Computed values

## reaction Sc(MeCp)3* → Sc(MeCp)2* + (MeCp)* on Al/Sc-terminated Al3Sc(111) precovered with 2.5 CH3CH(CH2)CH3 per nm², 2.03 nm² of surface per periodic cell
harmonic transition-state theory on r2SCAN+rVV10//rev-vdW-DF2 results
remark: the same calculation in rev-vdW-DF2 missed its lab check on clean surfaces' barriers; the barrier may be too high, as the path starts above the reactants' lowest state; only an estimate, as no saddle converged; may be too fast, as any rise to the separated fragments isn't counted
log₁₀ of the forward rate constant k_f (s⁻¹) at 200 °C: -2.0
log₁₀ of the forward rate constant k_f (s⁻¹) at 300 °C: 0.6
log₁₀ of the forward rate constant k_f (s⁻¹) at 400 °C: 2.3

## reaction AlCpI2* → AlCpI* + I* on Al-terminated Ni2Al3(10-11)
harmonic transition-state theory on r2SCAN+rVV10//rev-vdW-DF2 results
remark: the same calculation in rev-vdW-DF2 missed its lab check on barriers; an adsorbate's ring lies on the surface, and has nearly left its metal
log₁₀ of the forward rate constant k_f (s⁻¹) at 200 °C: 11.2
log₁₀ of the forward rate constant k_f (s⁻¹) at 300 °C: 11.5
log₁₀ of the forward rate constant k_f (s⁻¹) at 400 °C: 11.8

## loss of CH3 from adsorbed AlH(CH3)2, giving AlH(CH3)* and CH3*, on Al-terminated Al3Ti(110) already carrying 3.6 N(CH3)2 per nm², 1.4 nm² of surface per periodic cell
harmonic transition-state theory on optB88-vdW//rev-vdW-DF2 results
remark: the same calculation in rev-vdW-DF2 missed its lab check on clean surfaces' barriers; the layer rearranges into a higher form than its reference, and a lower one may exist; an adsorbed state may be short-lived; it may split as it lands; the saddle has no imaginary mode on a rigid slab
log₁₀ of the forward rate constant k_f (s⁻¹) at 200 °C: 10.6
log₁₀ of the forward rate constant k_f (s⁻¹) at 300 °C: 10.9
log₁₀ of the forward rate constant k_f (s⁻¹) at 400 °C: 11.0

## reaction Ru(CH2CHCHCH2)(PhEt)* → Ru(CH2CHCHCH)(PhEt)* + H* on Ru(10-15) precovered with 5.9 CO per nm², 1.69 nm² cell, PhEt: ethylbenzene
harmonic transition-state theory on RPBE//rev-vdW-DF2 results
remark: an adsorbed state may be short-lived; may be too fast, as any rise to the separated fragments isn't counted
log₁₀ of the forward rate constant k_f (s⁻¹) at 200 °C: 6.4
log₁₀ of the forward rate constant k_f (s⁻¹) at 300 °C: 7.4
log₁₀ of the forward rate constant k_f (s⁻¹) at 400 °C: 8.2

## reaction ZrCp2Cl2* + Al(C2H5)3* → Al(C2H5)3Cl* + ZrCp2Cl* on Al-terminated D023-ZrAl3(110)
harmonic transition-state theory on RPBE//rev-vdW-DF2 results
log10(k_f/s⁻¹) at 200 °C, per site at unit coverages: 6.0
log10(k_f/s⁻¹) at 300 °C, per site at unit coverages: 7.3
log10(k_f/s⁻¹) at 400 °C, per site at unit coverages: 8.3
common logarithm of the rate constant of the back reaction in s⁻¹ per site, at 300 °C and unit coverages: 4.5

## Mo–(CH3)3CN bond scission in surface-bound Mo((CH3)3CN)2Cl2, yielding Mo((CH3)3CN)Cl2* and (CH3)3CN*, on a (110) molybdenum surface with 14.3 coadsorbed Zn atoms per nm², 1.75 nm² of surface per periodic cell
harmonic transition-state theory on rev-vdW-DF2 results
remark: this method missed its lab check on clean surfaces' barriers; an adsorbed state may be short-lived; the barrier may be far too high, as the top wasn't joined to the reactant; no saddle, as the path falls straight to the products; may be too fast, as any rise to the separated fragments isn't counted
log₁₀ of the forward rate constant k_f (s⁻¹) at 200 °C: 0.1
log₁₀ of the forward rate constant k_f (s⁻¹) at 300 °C: 2.2
log₁₀ of the forward rate constant k_f (s⁻¹) at 400 °C: 3.7

## breakdown of SiCl3N(CH3)2 already adsorbed on Co/Si-terminated CoSi2(110) into N(CH3)2* and SiCl3*
harmonic transition-state theory on r2SCAN+rVV10//rev-vdW-DF2 results
remark: the same calculation in rev-vdW-DF2 missed its lab check on barriers; DFT didn't follow the whole path
log₁₀ of the forward rate constant k_f (s⁻¹) at 200 °C: 5.4
log₁₀ of the forward rate constant k_f (s⁻¹) at 300 °C: 6.5
log₁₀ of the forward rate constant k_f (s⁻¹) at 400 °C: 7.3
common logarithm of the rate constant of the back reaction in s⁻¹ per site, at 300 °C and unit coverages: -2.8
base-10 logarithm of the reactive sticking coefficient at 300 °C: -4.3

## surface reaction SiH2Cl2* → SiH2Cl* + Cl* on the (110) face of CsCl-type RuSi with mixed Ru–Si termination and 2.1 preadsorbed C(CH2)3 per nm², 0.97 nm² cell, tmm: trimethylenemethane
harmonic transition-state theory on rev-vdW-DF2 results
remark: this method missed its lab check on clean surfaces' barriers; the surface itself rearranges; the layer rearranges into a higher form than its reference, and a lower one may exist; an adsorbed state may be short-lived; it may split as it lands; the barrier may be far too high, as the path may not begin at the reactant's lowest pose
log₁₀ of the forward rate constant k_f (s⁻¹) at 200 °C: 6.9
log₁₀ of the forward rate constant k_f (s⁻¹) at 300 °C: 7.9
log₁₀ of the forward rate constant k_f (s⁻¹) at 400 °C: 8.6

## elementary step Al(CH3CH(CH2)CH3)3I(ads) → Al(CH3CH(CH2)CH3)3(ads) + I(ads) on η2-CuAl(001) with Al/Cu termination, axes ordered b < c < a
harmonic transition-state theory on RPBE//rev-vdW-DF2 results
log₁₀ of the forward rate constant k_f (s⁻¹) at 200 °C: 10.2
log₁₀ of the forward rate constant k_f (s⁻¹) at 300 °C: 10.7
log₁₀ of the forward rate constant k_f (s⁻¹) at 400 °C: 11.0

## breakup of surface-bound SiClI into an adsorbed SiCl fragment and one iodine adatom on the scandium/silicon-terminated (010) face of ScSi (c the shortest axis, b the longest)
harmonic transition-state theory on optB88-vdW//rev-vdW-DF2 results
remark: the same calculation in rev-vdW-DF2 missed its lab check on barriers
log₁₀ of the forward rate constant k_f (s⁻¹) at 200 °C: 10.7
log₁₀ of the forward rate constant k_f (s⁻¹) at 300 °C: 11.1
log₁₀ of the forward rate constant k_f (s⁻¹) at 400 °C: 11.3

## the reaction SiH4* → SiH3* + H* on Si-terminated MnP-type RhSi(011) (axes b < a < c) precovered with 15.2 Si per nm², 1.58 nm² cell
harmonic transition-state theory on r2SCAN+rVV10//rev-vdW-DF2 results
remark: the same calculation in rev-vdW-DF2 missed its lab check on clean surfaces' barriers
log₁₀ of the forward rate constant k_f (s⁻¹) at 200 °C: 5.0
log₁₀ of the forward rate constant k_f (s⁻¹) at 300 °C: 6.0
log₁₀ of the forward rate constant k_f (s⁻¹) at 400 °C: 6.7
common logarithm of the rate constant of the back reaction in s⁻¹ per site, at 300 °C and unit coverages: -2.5
base-10 logarithm of the reactive sticking coefficient at 300 °C: -5.5

## CF3C(O)CC(CF)O* fragmentation step giving CF3C(O)CCO* + CF* on an Rh(100) slab
harmonic transition-state theory on RPBE//rev-vdW-DF2 results
log₁₀ of the forward rate constant k_f (s⁻¹) at 200 °C: 5.0
log₁₀ of the forward rate constant k_f (s⁻¹) at 300 °C: 6.5
log₁₀ of the forward rate constant k_f (s⁻¹) at 400 °C: 7.7
common logarithm of the rate constant of the back reaction in s⁻¹ per site, at 300 °C and unit coverages: 1.1

## H transfer to the surface, SiHOC(CF3)(CHC(CF3)(O))* → SiOC(CF3)(CHC(CF3)(O))* + H*, on Ir(100)
harmonic transition-state theory on rev-vdW-DF2 results
remark: this method missed its lab check on barriers; the barrier may be far too high, as the top wasn't joined to the reactant; no saddle, as the path falls straight to the products
log₁₀ of the forward rate constant k_f (s⁻¹) at 200 °C: 4.3
log₁₀ of the forward rate constant k_f (s⁻¹) at 300 °C: 5.8
log₁₀ of the forward rate constant k_f (s⁻¹) at 400 °C: 6.9
common logarithm of the rate constant of the back reaction in s⁻¹ per site, at 300 °C and unit coverages: 2.9

## formation of Al(CH3)2* and Cl* from Al(CH3)2Cl* on the Al/Ir-terminated IrAl(110) slab with CH2CHCH2 preadsorbed at a surface density of 2.9 nm⁻², 1.02 nm² of surface per periodic cell
harmonic transition-state theory on RPBE//rev-vdW-DF2 results
remark: the layer rearranges into a higher form than its reference, and a lower one may exist; may be too fast, as any rise to the separated fragments isn't counted
log₁₀ of the forward rate constant k_f (s⁻¹) at 200 °C: -1.9
log₁₀ of the forward rate constant k_f (s⁻¹) at 300 °C: 0.6
log₁₀ of the forward rate constant k_f (s⁻¹) at 400 °C: 2.3
log10 of the reactive sticking coefficient at 300 °C, neglecting site blocking by the layer: -17.9

## reaction tmm* → CH2C(CH)CH2* + H* on Al/Ru-terminated RuAl(110), tmm: trimethylenemethane
harmonic transition-state theory on RPBE//rev-vdW-DF2 results
log₁₀ of the forward rate constant k_f (s⁻¹) at 200 °C: 7.9
log₁₀ of the forward rate constant k_f (s⁻¹) at 300 °C: 8.8
log₁₀ of the forward rate constant k_f (s⁻¹) at 400 °C: 9.4
common logarithm of the rate constant of the back reaction in s⁻¹ per site, at 300 °C and unit coverages: 8.5

## chlorine loss from adsorbed SiClF2 (SiClF2* → SiF2* + Cl*) on the Mo/Si-terminated (110) slab of tetragonal MoSi2
harmonic transition-state theory on r2SCAN+rVV10//rev-vdW-DF2 results
remark: the same calculation in rev-vdW-DF2 missed its lab check on barriers
log₁₀ of the forward rate constant k_f (s⁻¹) at 200 °C: 12.0
log₁₀ of the forward rate constant k_f (s⁻¹) at 300 °C: 12.2
log₁₀ of the forward rate constant k_f (s⁻¹) at 400 °C: 12.3
common logarithm of the rate constant of the back reaction in s⁻¹ per site, at 300 °C and unit coverages: 12.1

## reaction Si2H6* → 2 SiH3* on Ni/Si-terminated NiSi(111) precovered with 0.6 iPr-dad per nm², 1.54 nm² cell, iPr-dad: 1,4-diisopropyl-1,4-diazabutadiene
harmonic transition-state theory on optB88-vdW//rev-vdW-DF2 results
remark: the same calculation in rev-vdW-DF2 missed its lab check on clean surfaces' barriers; an adsorbed state may be short-lived
log₁₀ of the forward rate constant k_f (s⁻¹) at 200 °C: 7.5
log₁₀ of the forward rate constant k_f (s⁻¹) at 300 °C: 8.4
log₁₀ of the forward rate constant k_f (s⁻¹) at 400 °C: 9.0

## CHCHC* ⟶ CHCC* + H* on the Si-terminated ZrSi2(021) surface (c < a < b)
harmonic transition-state theory on rev-vdW-DF2 results
remark: this method missed its lab check on barriers; a much lower path may exist
log₁₀ of the forward rate constant k_f (s⁻¹) at 200 °C: -0.6
log₁₀ of the forward rate constant k_f (s⁻¹) at 300 °C: 1.8
log₁₀ of the forward rate constant k_f (s⁻¹) at 400 °C: 3.6
common logarithm of the rate constant of the back reaction in s⁻¹ per site, at 300 °C and unit coverages: 2.3

## NbI5* → NbI4* + I* on Si-terminated NbSi2(10-12) with 5.2 I nm⁻² preadsorbed, 1.53 nm² of surface per periodic cell
harmonic transition-state theory on optB88-vdW//rev-vdW-DF2 results
remark: the same calculation in rev-vdW-DF2 missed its lab check on clean surfaces' barriers; it may split as it lands; only an estimate, as no saddle converged; may be too fast, as any rise to the separated fragments isn't counted
log₁₀ of the forward rate constant k_f (s⁻¹) at 200 °C: 11.8
log₁₀ of the forward rate constant k_f (s⁻¹) at 300 °C: 11.9
log₁₀ of the forward rate constant k_f (s⁻¹) at 400 °C: 12.0

## reaction SiH4* + Cl* → SiH3* + HCl* on Si-terminated PtSi(011) (axes b < a < c) precovered with 6.3 Cl per nm², 1.58 nm² of surface per periodic cell
harmonic transition-state theory on rev-vdW-DF2 results
remark: this method missed its lab check on clean surfaces' barriers; the layer rearranges into a higher form than its reference, and a lower one may exist; only an estimate, as no saddle converged
log10(k_f/s⁻¹) at 200 °C, per site at unit coverages: 3.9
log10(k_f/s⁻¹) at 300 °C, per site at unit coverages: 5.1
log10(k_f/s⁻¹) at 400 °C, per site at unit coverages: 5.9

## ring opening of adsorbed cyclo[CCCHCHCH] to CCHCHCHC* on Pt(111)
harmonic transition-state theory on rev-vdW-DF2 results
remark: this method missed its lab check on barriers
log₁₀ of the forward rate constant k_f (s⁻¹) at 200 °C: 8.9
log₁₀ of the forward rate constant k_f (s⁻¹) at 300 °C: 9.6
log₁₀ of the forward rate constant k_f (s⁻¹) at 400 °C: 10.2
log10 k_b(300 °C) in s⁻¹, backward reaction: -2.3

## step MoO(OH)Cl2* + H* → MoOCl2* + H2O* on Mo5Si3(110) with Si termination
harmonic transition-state theory on rev-vdW-DF2 results
remark: this method missed its lab check on barriers; a bond is so stretched that an adsorbate may be little more than its pieces; close to its periodic image, so may depend on the cell's size; the barrier may be far too high, as the path may not begin at the reactant's lowest pose; only an estimate, as no saddle converged
log10(k_f/s⁻¹) at 200 °C, per site at unit coverages: -7.2
log10(k_f/s⁻¹) at 300 °C, per site at unit coverages: -3.7
log10(k_f/s⁻¹) at 400 °C, per site at unit coverages: -1.2

## SiH2I2* → SiH2I* + I* on the Si-terminated Mo3Si(110) surface with 3.7 N(CH3)2/nm² preadsorbed, 1.35 nm² of surface per periodic cell
harmonic transition-state theory on RPBE//rev-vdW-DF2 results
remark: the layer rearranges into a higher form than its reference, and a lower one may exist; the search may have missed a lower arrangement of the layer; the reactant is unbound in this method, so this means little
log₁₀ of the forward rate constant k_f (s⁻¹) at 200 °C: 11.2
log₁₀ of the forward rate constant k_f (s⁻¹) at 300 °C: 11.4
log₁₀ of the forward rate constant k_f (s⁻¹) at 400 °C: 11.6

## bond cleavage in SiICH3* to yield CH3* and SiI* on the Si-terminated HfSi(210) slab (bulk cell with b < c < a)
harmonic transition-state theory on rev-vdW-DF2 results
remark: this method missed its lab check on barriers
log₁₀ of the forward rate constant k_f (s⁻¹) at 200 °C: -0.7
log₁₀ of the forward rate constant k_f (s⁻¹) at 300 °C: 1.7
log₁₀ of the forward rate constant k_f (s⁻¹) at 400 °C: 3.4
common logarithm of the rate constant of the back reaction in s⁻¹ per site, at 300 °C and unit coverages: 8.1

## reaction Hf(N(CH3)2)3Cp(NH)* → Hf(N(CH3)2)2Cp(NH)* + N(CH3)2* on Hf/N-terminated HfN(100)
harmonic transition-state theory on RPBE//rev-vdW-DF2 results
log₁₀ of the forward rate constant k_f (s⁻¹) at 200 °C: 9.6
log₁₀ of the forward rate constant k_f (s⁻¹) at 300 °C: 10.2
log₁₀ of the forward rate constant k_f (s⁻¹) at 400 °C: 10.6
common logarithm of the rate constant of the back reaction in s⁻¹ per site, at 300 °C and unit coverages: 0.6

## SiI4* → SiI3* + I* on Si/Ti-terminated Ti5Si3(0001)
harmonic transition-state theory on rev-vdW-DF2 results
remark: this method missed its lab check on barriers; the program warned about an electronic state; an earlier saddle may be higher; it probably has a faster way to split; no saddle, and the path may rise further
log₁₀ of the forward rate constant k_f (s⁻¹) at 200 °C: 12.2
log₁₀ of the forward rate constant k_f (s⁻¹) at 300 °C: 12.2
log₁₀ of the forward rate constant k_f (s⁻¹) at 400 °C: 12.2
common logarithm of the rate constant of the back reaction in s⁻¹ per site, at 300 °C and unit coverages: -18.1
base-10 logarithm of the reactive sticking coefficient at 300 °C: 0.0

## Si2H6* → 2 SiH3* at Si-terminated C54-TiSi2(111) covered beforehand by 10.3 CH3 per square nanometre, 1.36 nm² of surface per periodic cell
harmonic transition-state theory on optB88-vdW//rev-vdW-DF2 results
remark: the same calculation in rev-vdW-DF2 missed its lab check on clean surfaces' barriers; the surface itself rearranges; the layer rearranges into a lower form than its reference; an adsorbed state may be short-lived; the layer has a lower arrangement that the search missed; the barrier may be too high, as the path starts above the reactants' lowest state; the program warned about an electronic state; counts from the reactant's rearranged layer; the top may be too high, as its layer is in a higher form than the reactant's; may include a further rebuilding of the surface; the barrier may be too low, as DFT didn't follow the whole path
log₁₀ of the forward rate constant k_f (s⁻¹) at 200 °C: -21.1
log₁₀ of the forward rate constant k_f (s⁻¹) at 300 °C: -14.7
log₁₀ of the forward rate constant k_f (s⁻¹) at 400 °C: -10.1

## the reaction Al(CH3)3* + CuI* → Al(CH3)3I* + Cu* on Al/Cu-terminated θ-CuAl2(101)
harmonic transition-state theory on rev-vdW-DF2 results
remark: this method missed its lab check on barriers; the surface itself rearranges; no saddle was found on the path; further bonds break past the saddle
log10(k_f/s⁻¹) at 200 °C, per site at unit coverages: 10.3
log10(k_f/s⁻¹) at 300 °C, per site at unit coverages: 10.9
log10(k_f/s⁻¹) at 400 °C, per site at unit coverages: 11.3
common logarithm of the rate constant of the back reaction in s⁻¹ per site, at 300 °C and unit coverages: 13.1

## reaction Ni(dmap)* → Ni* + dmap* on Ni(111), dmap: 1-dimethylamino-2-propoxide
harmonic transition-state theory on RPBE//rev-vdW-DF2 results
remark: no saddle, as the path falls straight to the products
log₁₀ of the forward rate constant k_f (s⁻¹) at 200 °C: -0.6
log₁₀ of the forward rate constant k_f (s⁻¹) at 300 °C: 1.5
log₁₀ of the forward rate constant k_f (s⁻¹) at 400 °C: 3.0
common logarithm of the rate constant of the back reaction in s⁻¹ per site, at 300 °C and unit coverages: 8.9

## H2(ads) → 2 H(ads) on Si-terminated TaSi2(10-12), Cl precoverage 5.2 nm⁻², 1.53 nm² of surface per periodic cell
harmonic transition-state theory on RPBE//rev-vdW-DF2 results
log₁₀ of the forward rate constant k_f (s⁻¹) at 200 °C: 8.3
log₁₀ of the forward rate constant k_f (s⁻¹) at 300 °C: 8.5
log₁₀ of the forward rate constant k_f (s⁻¹) at 400 °C: 8.7
common logarithm of the rate constant of the back reaction in s⁻¹ per site, at 300 °C and unit coverages: 8.2
log10 of the reactive sticking coefficient at 300 °C, neglecting site blocking by the layer: -3.6

## the reaction AlCpCl2* → AlCpCl* + Cl* on Al/Co-terminated CoAl(110)
harmonic transition-state theory on RPBE//rev-vdW-DF2 results
remark: an adsorbate's ring lies on the surface, and has nearly left its metal
log₁₀ of the forward rate constant k_f (s⁻¹) at 200 °C: 11.3
log₁₀ of the forward rate constant k_f (s⁻¹) at 300 °C: 11.6
log₁₀ of the forward rate constant k_f (s⁻¹) at 400 °C: 11.7
common logarithm of the rate constant of the back reaction in s⁻¹ per site, at 300 °C and unit coverages: 10.1

## HI* decomposition into H* + I* on cobalt/silicon-terminated CoSi(100) with 6.0 I per nm² already adsorbed, 1.17 nm² of surface per periodic cell
harmonic transition-state theory on RPBE//rev-vdW-DF2 results
remark: the reactant is unbound in this method, so this means little
log₁₀ of the forward rate constant k_f (s⁻¹) at 200 °C: 1.1
log₁₀ of the forward rate constant k_f (s⁻¹) at 300 °C: 3.1
log₁₀ of the forward rate constant k_f (s⁻¹) at 400 °C: 4.5